Computed values

When W₂Mo [P3̄m1, no. 164] (+1.5% isotropic strain within the (0001) plane) is calculated with EAM (force field), the E_strain is 11.42 meV per atom and the mean in-plane stress σ∥ (positive = tensile) is 7.586 GPa.